At the r2SCAN meta-GGA level, rhombohedral HfCaO₃ (R3̄) shows a volume of 13.5 Å³ per atom.